First-principles data

We ran DFT-r2SCAN on La4O4(SO4)S (space group C2) and found that its energy relative to competing phases is 53 meV/atom.

When Cs2Co2O5 (space group P-3c1) is calculated with DFT-r2SCAN, the energy relative to competing phases is 96 meV/atom.

When monoclinic O8 Os2 P1 Tl1 (space group No. 5) is calculated with DFT-r2SCAN, the energy relative to competing phases is 3 meV/atom.

We ran r²SCAN+U on rhombohedral Fe2 Mn1 O6 Tc1 (space group No. 146) and found that its energy relative to competing phases is 21 meV/atom.

When monoclinic ordered Rb<sub>0.2</sub>Li<sub>0.8</sub>Br (space group No. 4) is calculated with r²SCAN+rVV10, the energy relative to competing phases is 36 meV/atom.

When triclinic F6 H2 Li1 Mn1 (space group No. 2) is calculated with r²SCAN+rVV10, the energy relative to competing phases is 24 meV/atom.

When monoclinic Br4 Cr1 V1 (space group No. 15) is calculated with r²SCAN+U, the energy relative to competing phases is 9 meV/atom.

We ran r²SCAN+U on CrVCl4 (space group C2/c) and found that its energy relative to competing phases is 7 meV/atom.

When TlMg4AsSe4 (space group R3m) is calculated with r²SCAN+rVV10, the energy relative to competing phases is 78 meV/atom.

When orthorhombic dicesium sulfide (Cs<sub>2</sub>S) (space group No. 61) is calculated with DFT-r2SCAN, the energy relative to competing phases is 39 meV/atom.

When trigonal Al1 C1 N1 Si1 (space group No. 156) is calculated with DFT-r2SCAN, the energy relative to competing phases is 31 meV/atom.

We ran r²SCAN+rVV10 on tetragonal Ag1 Li1 Te2 Tl2 (space group No. 115) and found that its energy relative to competing phases is 19 meV/atom.

When triclinic Br2 Cl5 I1 (space group No. 1) is calculated with rev-vdW-DF2, the energy relative to competing phases is 59 meV/atom.

We ran r²SCAN+U on rhombohedral Cl3 Li1 V1 (space group No. 161) and found that its energy relative to competing phases is 30 meV/atom.

We ran r²SCAN+U on monoclinic Fe3 Ga2 Li5 O10 (space group No. 6) and found that its energy relative to competing phases is 26 meV/atom.

We ran r²SCAN+rVV10 on hexagonal Cd1 Cs1 Sb1 (space group No. 194) and found that its energy relative to competing phases is 18 meV/atom.